{"formula": "PSbSnZn", "sg": "Cc", "xc": "HSE06", "calculated minimum direct band gap [eV]": 0.93}
{"formula": "SrTe4Y3", "sg": "R-3m", "xc": "r²SCAN+rVV10", "volume [Å³ per atom]": 30.7}
{"formula": "cadmium metagermanate perovskite(001)", "sg": "Pnma", "xc": "r2SCAN", "surface energy [J/m²]": 1.07}
{"formula": "Al3Te5", "sg": "Pmma", "xc": "r2SCAN", "calculated minimum direct band gap [eV]": 1.29}
{"formula": "Ni2PPd", "sg": "Cmcm", "xc": "r2SCAN", "vF [10⁵ m/s]": 4.59}
{"formula": "S4Y3(001)", "sg": "I4/mmm", "xc": "r2SCAN", "surface energy [J/m²]": 0.69}
{"formula": "Ag3Au2", "sg": "I4/mmm", "xc": "r²SCAN+rVV10", "formation energy [eV atom⁻¹]": -0.06}
{"formula": "S5Sc4SiY2(10-1)", "sg": "C2/m", "xc": "r2SCAN", "vacuum work function [eV]": 2.78}
{"formula": "Dy9S8F11", "sg": "Imm2", "case": "(110) surface", "xc": "r²SCAN+rVV10", "surface energy [J/m²]": 1.12}
{"formula": "Cu2Pb5Se6", "sg": "R-3m", "xc": "HSEsol", "calculated bandgap [eV]": 0.36}
{"formula": "Bi3I6Te2Tl(001)", "sg": "P-1", "xc": "r²SCAN+rVV10", "E_vac − E_VBM [eV]": 5.96}
{"formula": "FeMn3(010)", "sg": "Pmmm", "xc": "r2SCAN", "surface energy [J/m²]": 1.84}